With r²SCAN+rVV10//rev-vdW-DF2, we obtain for the reaction MoBr₄* + Si* → MoBr₃* + SiBr* on Mo(110) precovered with 10.7 Si per nm² (1.12 nm² cell) (remark: the same calculation in rev-vdW-DF2 missed its lab check on clean surfaces' barriers; the clean surface was searched harder than the layer; the clean surface's value is doubtful) a difference in gas-referenced transition-state energy between the covered and clean surfaces (covered − clean) of 3.08 eV.
With RPBE//rev-vdW-DF2, we obtain for the Langmuir–Hinshelwood step H₂* + F* → HF* + H* on the (211) surface of Ir precovered with 14.6 F per nm² (1.09 nm² cell) (remark: the layer has a lower arrangement that the search missed; the layer rearranges into a higher form than its reference, and a lower one may exist; the clean surface's value is doubtful; the clean surface was searched harder than the layer; it binds differently on the clean surface) a difference in gas-referenced transition-state energy between the covered and clean surfaces (covered − clean) of 2.04 eV.